{"formula": "bare Ir(111) surface", "case": "C atom (in CO; bonded to O, and to 3 Ir of the surface) of the adsorbed product of the step CCTBA → CO* + C11H10Co2O5* (CCTBA dissociates at its Co-C bond), 0.98 nm⁻² coverage", "xc": "r²SCAN ΔSCF on r²SCAN+rVV10 geometries", "remark": "not checked against measurements; the product may have lower forms", "core-level C 1s binding-energy shift (relative to C bonded to O and Co in gaseous CCTBA, a mean over 6 such atoms, after adding the adsorbate-free surface's work function) [eV]": -2.22, "initial-state part of the C 1s shift (relative to C bonded to O and Co in gaseous CCTBA, a mean over 6 such atoms, after adding the adsorbate-free surface's work function) [eV]": 0.58, "final-state (screening) part of the C 1s shift (relative to C bonded to O and Co in gaseous CCTBA, a mean over 6 such atoms, after adding the adsorbate-free surface's work function) [eV]": -2.80}
{"formula": "bare Mo(110) surface", "case": "C atom (in C2H6Al; bonded to 3 H and Al) of the adsorbed product of the step AlHMe2 → AlMe2* + H*, 0.89 nm⁻² coverage", "xc": "RPBE ΔSCF on r²SCAN+rVV10 geometries", "remark": "not checked against measurements; the product may have lower forms", "core-level C 1s binding-energy shift (relative to C bonded to 3 H and Al in gaseous AlHMe2, after adding the adsorbate-free surface's work function) [eV]": -1.80}
{"formula": "hydroxylated hexagonal La2O3(0001), with 10.0 OH per nm²", "case": "C atom (in C2H3O2; bonded to 3 H and C) of reacted acetic acid (split into C2H3O2 (on La) and H (on O)), coverage 0.83 per nm²", "xc": "PBEsol ΔSCF on r²SCAN+rVV10 geometries", "remark": "not checked against measurements; one of several forms of this termination; the surface is metastable, as it has a lower form; other products may be lower; a little less sure, as it converged slowly", "C 1s CLS vs. the C site with 3 H and one C as bonded neighbors in gas-phase AcOH [eV]": -2.18}
{"formula": "C", "sg": "Fd-3m", "case": "vanadium (V, which isn't a vacancy) on C's site, charge +1, atom: C with 4 C at 1.53 to 1.57 Å and 1 V at 2.15 Å, 2.2 Å from the defect", "xc": "r²SCAN ΔSCF", "remark": "such values missed their lab check; one k-point can split like atoms by about 0.3 eV", "ΔBE(C 1s) vs. defect-free bulk [eV]": 1.39, "C 1s BE shift due to initial-state effects, relative to the perfect lattice [eV]": 1.58, "screening contribution to the C 1s binding-energy shift with respect to the pristine crystal [eV]": -0.19}